Simulation summary

* unsupported 5-cation-layer ZrO₂ (101) slab cleaved from the tetragonal P42/nmc phase, indexed on a 3.6 × 3.6 × 5.2 Å cell, 2×1 cell, bare: PBEsol on r²SCAN+rVV10 geometries (remark: not checked against measurements) specific surface energy (mean of both faces) 1.19 J/m^2, energy with respect to the bulk monoclinic (P21/c) phase 416.6 meV per cation, energy of the parent bulk crystal relative to the bulk monoclinic (P21/c) phase 78.7 meV per cation, magnitude of the vacuum-level offset between the two faces 0.00 eV
* free-standing (101) slab of polar orthorhombic (Pca21) Hf₀.₅Zr₀.₅O₂ with 8 cation layers, polar axis c, Hf and Zr in alternate planes, with 1 × (O replaced by N on the positive face and H⁺ added on the negative face) per 37 Å² cell: LDA on r²SCAN+rVV10 geometries (remark: not checked against measurements) specific surface energy (mean of both faces, relative to the crystal and free NH3 and H2O at 0 K) 2.18 J/m^2, ΔE vs. bulk m-phase (P21/c) and free NH₃ and H₂O at 0 K 668.4 meV per cation, energy of the parent bulk crystal relative to the bulk monoclinic (P21/c) phase 43.3 meV per cation, E(modified film + released H₂O) − E(bare film + consumed NH₃), per pair of charges added to the faces 0.558 eV
* slab model of the monoclinic HfO₂ (100) surface (P21/c, free-standing, 6 cation layers), 1×2 cell, bare: r²SCAN+rVV10 (remark: not checked against measurements) specific surface energy (mean of both faces) 2.20 J/m^2, energy with respect to the bulk monoclinic (P21/c) phase 623.0 meV per cation, magnitude of the vacuum-level offset between the two faces 0.00 eV